Crystal, Space group, Functional, Remark, ΔHf [eV atom⁻¹], lab value
PtNi2CuTi4, P4mm, MACE-MPA-0 (machine-learned potential), -, -0.42, -
SbGa2NAs2, #44, GAM, -, 0.20, -
Ga2CaGeO6, #148, r2SCAN, -, -2.30, -
WSrO4, #141, LAK, -, -2.93, "WSrO4 (tetragonal, I41/a): formation enthalpy -1639.7 kJ/mol (298 K)"
AgFe8, #139, PBEsol, -, 0.18, -
Ga2CoFeRe2Mo2, #115, r2SCAN, doubtful: it includes the strain energy of another functional's geometry, 0.09, -
Ti8V3CrIr4, Pm-3m, PET-OMat-S (machine-learned potential), -, -0.55, -
Ti3MgC, #221, PBEsol, -, -0.36, -
CrTi4N5, #139, PBEsol, -, -1.68, -
Rh2Ru2WNb, #44, HSE06, doubtful: this method may have relaxed the cell to another structure than the given one, 0.10, -
CuSr, #194, optPBE-vdW, -, -0.16, -
PbCd2O4, #55, SevenNet-l3i5 (machine-learned potential), -, -0.98, -